barium zirconium hafnium oxide Ba3ZrHf2O9 in #123, -3% uniaxial strain along [001] / LDA / volume per atom 13.8 Å³/atom
Ti3NbSi8 in Cm / PET-MAD-S 1.6 (machine-learned potential) / formation energy -0.53 eV atom⁻¹